Simulation summary

With CCSD(T)//ωB97X-D3(BJ), we obtain for Cl⁻ formation via the gas-phase ion-pair process CCl + e → Cl⁻ + C⁺ + e (remark: not checked against measurements) a thermodynamic energy threshold E_thr at 0 K of 11.75 eV. With r2SCAN-D4//ωB97X-D3(BJ), we obtain for the process PO(OH)2(g) + e⁻ → P(OH)2(g) + O⁺(g) + 2e⁻ (remark: not checked against measurements) a thermodynamic energy threshold E_thr at 0 K of 19.28 eV. Calculations on the H⁻ + WHCl⁺ ion-pair channel of gas-phase WH2Cl under electron impact with PBE0-D3(BJ)//ωB97X-D3(BJ) (remark: not checked against measurements) yield a thermodynamic energy threshold E_thr at 0 K of 10.49 eV. With CCSD(T)//ωB97X-D3(BJ), we obtain for the Br⁻ + CrO2Br⁺ ion-pair channel of gas-phase CrO2Br2 under electron impact (remark: not checked against measurements; some of this molecule's thresholds have a large triples correction; a ground state's spin is unsure) a thermodynamic energy threshold E_thr at 0 K of 9.47 eV. Calculations on the process OsOF(g) + e⁻ → OsO(g) + F⁺(g) + 2e⁻ with CCSD(T)//ωB97X-D3(BJ) (remark: not checked against measurements; some of this molecule's thresholds have a large triples correction; a ground state's spin is unsure; lacks the spin-orbit correction) yield a thermodynamic energy threshold E_thr at 0 K of 22.88 eV. With B2GP-PLYP-D3(BJ)//ωB97X-D3(BJ), we obtain for the gas-phase dissociative ionization e⁻ + WHCl4 → WCl4⁺ + H + 2 e⁻ (remark: not checked against measurements) a thermodynamic energy threshold E_thr at 0 K of 9.86 eV. Calculations on the gas-phase ion-pair formation e⁻ + Ru(CO)4(CNMe) → Ru(CO)3(CNMe)⁻ + CO⁺ + e⁻ (CNMe: methyl isocyanide) with r2SCAN-D4//ωB97X-D3(BJ) (remark: not checked against measurements) yield a thermodynamic energy threshold E_thr at 0 K of 13.77 eV. Calculations on the gas-phase dissociative ionization e⁻ + SiCl3(NHMe) → SiCl3⁺ + NHMe + 2 e⁻ with ωB97M-V//ωB97X-D3(BJ) (remark: not checked against measurements) yield a thermodynamic energy threshold E_thr at 0 K of 12.25 eV. With CCSD(T)//ωB97X-D3(BJ), we obtain for the reaction Sb(OH)(g) + e⁻ → Sb⁺(g) + OH(g) + 2e⁻ (remark: not checked against measurements; an atom's spin-orbit lowering may be too small) a thermodynamic energy threshold E_thr at 0 K of 11.68 eV. With PBE0-D3(BJ)//ωB97X-D3(BJ), we obtain for the gas-phase dissociative ionization e⁻ + AsOBr3 → AsOBr2⁺ (rearranged) + Br + 2 e⁻ (remark: not checked against measurements) a thermodynamic energy threshold E_thr at 0 K of 11.31 eV. With r2SCAN-D4//ωB97X-D3(BJ), we obtain for dissociative ionization of gaseous ZrCl3(OCH2CF3) by electron impact to give ZrCl3, rearranged OCH2CF3⁺ and 2 outgoing electrons (remark: not checked against measurements) a thermodynamic energy threshold E_thr at 0 K of 12.78 eV. With B2GP-PLYP-D3(BJ)//ωB97X-D3(BJ), we obtain for the gas-phase ion-pair formation e⁻ + GaHBr2 → GaHBr⁺ + Br⁻ + e⁻ (remark: not checked against measurements) a thermodynamic energy threshold E_thr at 0 K of 7.84 eV. With B2GP-PLYP-D3(BJ)//ωB97X-D3(BJ), we obtain for Cl-atom loss on electron ionization of gaseous BCl2Br (products: BClBr⁺ + Cl + 2 e⁻) (remark: not checked against measurements) a thermodynamic energy threshold E_thr at 0 K of 12.16 eV. Calculations on the gas-phase dissociative ionization e⁻ + SnCl2(OtBu) → SnCl(OtBu)⁺ + Cl + 2 e⁻ with r2SCAN-D4//ωB97X-D3(BJ) (remark: not checked against measurements) yield a thermodynamic energy threshold E_thr at 0 K of 10.78 eV. Calculations on the electron-induced dipolar dissociation of gaseous Ta(SH)4 into Ta(SH)3⁺ and SH⁻ with r2SCAN-D4//ωB97X-D3(BJ) (remark: not checked against measurements) yield a thermodynamic energy threshold E_thr at 0 K of 8.50 eV. With ωB97M-V//ωB97X-D3(BJ), we obtain for the process H2CN(g) + e⁻ → CH2(g) + N⁺(g) + 2e⁻ (parent molecule: methaniminyl radical) (remark: not checked against measurements) a thermodynamic energy threshold E_thr at 0 K of 21.03 eV. With r2SCAN-D4//ωB97X-D3(BJ), we obtain for the gas-phase dissociative ionization e⁻ + MoO2Cl2(OMe2) → MoO2Cl2 + Me2O⁺ + 2 e⁻ (remark: not checked against measurements) a thermodynamic energy threshold E_thr at 0 K of 9.90 eV. Calculations on the gas-phase dissociative ionization e⁻ + SiH2(SMe2) → SiH(SMe2) + H⁺ + 2 e⁻ with r2SCAN-D4//ωB97X-D3(BJ) (remark: not checked against measurements) yield a thermodynamic energy threshold E_thr at 0 K of 16.70 eV. With r2SCAN-D4//ωB97X-D3(BJ), we obtain for the gas-phase dissociative ionization e⁻ + GeCl4(PMe3) → GeCl3(PMe3)⁺ + Cl + 2 e⁻ (remark: not checked against measurements) a thermodynamic energy threshold E_thr at 0 K of 8.97 eV. Calculations on the gas-phase dissociative electron attachment e⁻ + ZnCl2(NMe3) → ZnCl(NMe3)⁻ (as loosely held pieces) + Cl with PBE0-D3(BJ)//ωB97X-D3(BJ) (remark: not checked against measurements) yield a thermodynamic energy threshold E_thr at 0 K of 3.08 eV. With r2SCAN-D4//ωB97X-D3(BJ), we obtain for the gas-phase dissociative ionization e⁻ + Ga(tBu) → Ga + tBu⁺ + 2 e⁻ (remark: not checked against measurements) a thermodynamic energy threshold E_thr at 0 K of 8.69 eV. Calculations on the gas-phase ion-pair formation e⁻ + nHexNH2 → CH3CH2CH2CH2CH2⁻ + CH2NH2⁺ + e⁻ (parent molecule: hexylamine) with ωB97M-V//ωB97X-D3(BJ) (remark: not checked against measurements) yield a thermodynamic energy threshold E_thr at 0 K of 9.70 eV. Calculations on the gas-phase dissociative electron attachment e⁻ + MoCpCl(CO)2 → MoCp(CO)2 + Cl⁻ with PBE0-D3(BJ)//ωB97X-D3(BJ) (remark: not checked against measurements; a ground state's spin is unsure) yield a thermodynamic energy threshold E_thr at 0 K of 0.38 eV. With B2GP-PLYP-D3(BJ)//ωB97X-D3(BJ), we obtain for the gas-phase dissociative electron attachment e⁻ + AsPhCl2 → AsCl2⁻ + Ph (remark: not checked against measurements; a ground state's spin is unsure) a thermodynamic energy threshold E_thr at 0 K of 1.47 eV. With ωB97M-V//ωB97X-D3(BJ), we obtain for the gas-phase dissociative electron attachment e⁻ + Ga(NEt2) → Ga + NEt2⁻ (remark: not checked against measurements) a thermodynamic energy threshold E_thr at 0 K of 2.38 eV. With ωB97M-V//ωB97X-D3(BJ), we obtain for dissociative ionization of gaseous Pt(O2CH)2 by electron impact to give Pt(O2CH), rearranged O2CH⁺ and 2 outgoing electrons (remark: not checked against measurements) a thermodynamic energy threshold E_thr at 0 K of 12.09 eV. Calculations on the gas-phase dissociative electron attachment e⁻ + Mg(NMe2)(OH) → Mg(OH) + NMe2⁻ with B2GP-PLYP-D3(BJ)//ωB97X-D3(BJ) (remark: not checked against measurements) yield a thermodynamic energy threshold E_thr at 0 K of 2.38 eV. Calculations on the gas-phase dissociative ionization e⁻ + InH2(NH3) → InH2⁺ + NH3 + 2 e⁻ with r2SCAN-D4//ωB97X-D3(BJ) (remark: not checked against measurements) yield a thermodynamic energy threshold E_thr at 0 K of 7.42 eV. With B2GP-PLYP-D3(BJ)//ωB97X-D3(BJ), we obtain for H-atom loss on electron ionization of gaseous SiH2FCl (products: SiHFCl⁺ + H + 2 e⁻) (remark: not checked against measurements) a thermodynamic energy threshold E_thr at 0 K of 11.91 eV. With B2GP-PLYP-D3(BJ)//ωB97X-D3(BJ), we obtain for the gas-phase dissociative electron attachment e⁻ + Ge(dmamp)2 → Ge(dmamp)⁻ (rearranged) + dmamp (dmamp: 1-dimethylamino-2-methyl-2-propoxo) (remark: not checked against measurements) a thermodynamic energy threshold E_thr at 0 K of 4.25 eV. With CCSD(T)//ωB97X-D3(BJ), we obtain for the Cl-loss channel forming GaCl⁻ in DEA to gaseous GaCl2 (remark: not checked against measurements) a thermodynamic energy threshold E_thr at 0 K of 1.77 eV. Calculations on the process Mg(SiH3)Cl(g) + e⁻ → Mg(SiH3)(g) + Cl⁺(g) + 2e⁻ with ωB97M-V//ωB97X-D3(BJ) (remark: not checked against measurements) yield a thermodynamic energy threshold E_thr at 0 K of 17.89 eV.